Computed values

cubic AlIn3As4 (space group P-43m)
functional: MACE-MPA-0 (machine-learned potential)
atomic volume: 28 A^3/atom

monoclinic Si4Sn3Ge (space group Pm)
functional: PBEsol
atomic volume: 25 A^3/atom